DFT results

| crystal | space group | functional | remark | electron effective mass m* [m_0] |
|---|---|---|---|---|
| orthorhombic ThTeF2 | Pmmn | MS0 | doubtful | 2.16 |
| SnC2N2O2 | P-1 | r²SCAN+rVV10 | doubtful | 1.84 |
| monoclinic KNaAg2C4N4 | P2/m | DFT-LDA | doubtful | 0.67 |
| orthorhombic MgZnSnO4 | Imma | r2SCAN meta-GGA | - | 0.28 |
| rhombohedral ZnAlAsSe | R3m | MVS | - | 0.35 |
| orthorhombic CaZnO2 | Cmcm | DFT (PBEsol) | - | 0.35 |
| monoclinic Bi3ScS3Te3 | Pm | MS-B86bl | doubtful | 0.27 |
| rhombohedral CdMg3O4 | R-3m | HSE06 hybrid DFT | - | 0.39 |
| monoclinic AuSbO4 | C2/c | r²SCAN+rVV10 | doubtful | 2.77 |
| Bi2Si2O7 | C2/m | DFT (PBEsol) | - | 0.72 |
| MgGeS3 | R-3 | DFT (PBEsol) | - | 0.47 |
| monoclinic Ba2Mg2TeSe3 | Pm | DFT (PBEsol) | doubtful | 0.58 |
| rhombohedral Be3CdZn3Te7 | R3m | DFT (PBEsol) | - | 0.14 |
| monoclinic Ag2CdSnTe3Se | Cm | LMBJ | - | 0.10 |
| tetragonal AgCuCdSiSe4 | I-4 | r²SCAN+D3(BJ) | - | 0.11 |
| orthorhombic CsRbLi2I4 | Imm2 | r²SCAN+D3(BJ)-ATM | - | 0.36 |
| tetragonal KrH2 | P42/mnm | rVV10 | - | 0.70 |
| BeZnS2 | P-4m2 | mBEEF | - | 0.45 |
| monoclinic KTlPbI4 | Cm | AM05 | - | 0.39 |
| orthorhombic TiV2O4 | Imma | r2SCAN meta-GGA | doubtful | 3.90 |
| cubic SrGeF6 | Fm-3m | r2SCAN meta-GGA | - | 0.65 |
| orthorhombic SrSnSeTe | Pmm2 | r2SCAN meta-GGA | - | 0.36 |
| rhombohedral LaH2I | R-3m | vdW-DF-cx | - | 1.78 |
| rhombohedral SnHg3ZnTe5 | R3m | r2SCAN meta-GGA | - | 0.07 |